transition-state theory on rev-vdW-DF2//r²SCAN+rVV10 (no better than guessing on published processes) predicts that the initial uptake of SiH3Cl with no inhibitor on bare Si(100), with buckled dimers (p(2×2)) versus methylated amorphous SiO2 (a model of SiOCH), with 2.8 Si-CH3 and 1.4 OH per nm² (precursor partial pressure 10 Pa) (remark: this method missed its lab check on sticking probabilities; first steps on ideal surfaces, not a film's selectivity; one patch of a glass that a learned potential made; the slab may have a lower form; this approach missed its lab check on selectivity) has a log10 uptake rate ratio (bare Si to SiOCH) at 400 °C of 7.1 and a log10 uptake rate ratio (bare Si to SiOCH) at 500 °C of 6.0.